Calculated properties

| formula | space group | system | method | result |
|---|---|---|---|---|
| BaPd | Cmcm | (010) surface, ending in Ba over Pd | DFT (r2SCAN) | surface energy per unit area 0.33 J/m² |
| rock-salt CaS | #225 | lithium in an interstitial position | r2SCAN with HSE06 band edges | (+1/0) level relative to the valence band maximum 3.37 eV; (+1/0) level's depth below the conduction band minimum 0.05 eV |